{"compound": "HfZr₉Ga₆O₂", "space_group": "Amm2", "system": "close pair", "method": "optPBE-vdW", "density of states within about 0.4 eV of the Fermi level [states/eV per atom]": 0.615}
{"compound": "SnSi5C4Ge2", "space_group": "Pmm2", "system": "neutral Ge-on-Sn antisite, 48-atom cell", "method": "GFN1-xTB (tight binding)", "density of states within about 0.4 eV of the Fermi level [states/eV per atom]": 0.056}